Computed values

Formula	Symmetry	Case	Theory	Remark	Result
MgZn3Se4	P-43m	Li on Zn's site, an ordered alloy, with the pure elements as reservoirs	r²SCAN with HSE06 band edges	not checked against measurements	formation energy with Fermi level in mid gap -0.36 eV; most stable charge with Fermi level in mid gap -1 e
Si2CN4	Aea2	La on Si's site, with the pure elements as reservoirs	HSE	a hybrid suits this metal reservoir poorly; not checked against measurements	formation energy with Fermi level in mid gap 0.46 eV; most stable charge with Fermi level in mid gap -1 e; formation energy with Fermi level at valence band top (charge +3) 1.18 eV; formation energy with Fermi level at valence band top (charge +1) 1.86 eV; formation energy with Fermi level at valence band top (charge 0) 2.22 eV; formation energy with Fermi level at valence band top (charge -1) 3.35 eV
ordered Ga0.25Al0.75P	P-43m	ruthenium substitutional on gallium (Ru_Ga), an ordered alloy, with the pure elements as reservoirs	r²SCAN with HSE06 band edges	not checked against measurements	formation energy with Fermi level in mid gap 2.31 eV; most stable charge with Fermi level in mid gap 0.00 e
ordered AlSb0.75As0.25	P-43m	interstitial lithium atom (Li_i), an ordered alloy, with the pure elements as reservoirs	HSE	a lower state may be missing; not checked against measurements	formation energy with Fermi level in mid gap -0.59 eV; most stable charge with Fermi level in mid gap 1 e; formation energy with Fermi level at valence band top (charge +1) -1.30 eV
ordered Mg0.125Zn0.875Se	F-43m	strontium substitutional on magnesium (Sr_Mg), an ordered alloy, with the pure elements as reservoirs	HSE	not checked against measurements	formation energy with Fermi level in mid gap 0.16 eV; most stable charge with Fermi level in mid gap 0.00 e; formation energy with Fermi level at valence band top (charge 0) 0.16 eV
ordered Mg0.75Cd0.25Te	P-43m	sulfur substitutional on tellurium (S_Te), an ordered alloy, with the pure elements as reservoirs	r²SCAN+rVV10 with HSE06 band edges	not checked against measurements	formation energy with Fermi level in mid gap -0.78 eV; most stable charge with Fermi level in mid gap 0.00 e
ordered Hf0.5Zr0.5O2	P-1	cadmium substitutional on hafnium (Cd_Hf), an ordered alloy, with the pure elements as reservoirs	rev-vdW-DF2 with HSE06 band edges	not checked against measurements	formation energy with Fermi level in mid gap 7.98 eV; most stable charge with Fermi level in mid gap -2 e
2H-MoTe2	-	magnesium substitutional on molybdenum (Mg_Mo), in the growth that favours it most, with chemical potentials relative to the elements of -1.96 eV for Mg and -0.73 eV for Mo	r²SCAN+rVV10 with HSE06 band edges	not checked against measurements	formation energy with Fermi level in mid gap 3.01 eV
luzonite Ga0.75Al0.25As	P-43m	ruthenium substitutional on gallium (Ru_Ga), an ordered alloy, with the pure elements as reservoirs	HSE	a hybrid suits this metal reservoir poorly; not checked against measurements	formation energy with Fermi level in mid gap 2.16 eV; most stable charge with Fermi level in mid gap 0.00 e; formation energy with Fermi level at valence band top (charge +1) 1.45 eV; formation energy with Fermi level at valence band top (charge 0) 2.16 eV; formation energy with Fermi level at valence band top (charge -1) 3.30 eV; formation energy with Fermi level at valence band top (charge -2) 4.90 eV
zinc-blende CdTe	F-43m	O on Te's site, with the pure elements as reservoirs	r²SCAN+rVV10 with HSE06 band edges	not checked against measurements	formation energy with Fermi level in mid gap -0.29 eV; most stable charge with Fermi level in mid gap 0.00 e
ordered Ga0.5Al0.5Sb	P-4m2	iron substitutional on gallium (Fe_Ga), an ordered alloy, with the pure elements as reservoirs	rev-vdW-DF2 with HSE06 band edges	not checked against measurements	formation energy with Fermi level in mid gap 1.83 eV; most stable charge with Fermi level in mid gap -1 e